| Formula | Method | Remark | Activation barrier from the adsorbed reactant [eV] |
|---|---|---|---|
| surface reaction CH3C(C)C(CH2)CH2_ads → CH3C(C)C(CH)CH2_ads + H_ads on single-crystal Ru(10-15) | rev-vdW-DF2 | this method missed its lab check | 1.02 |
| splitting of surface-bound SiH into adsorbed hydrogen and silicon atoms on Co(0001) | RPBE//rev-vdW-DF2 | the saddle is mainly another motion than the bond's breaking | 0.55 |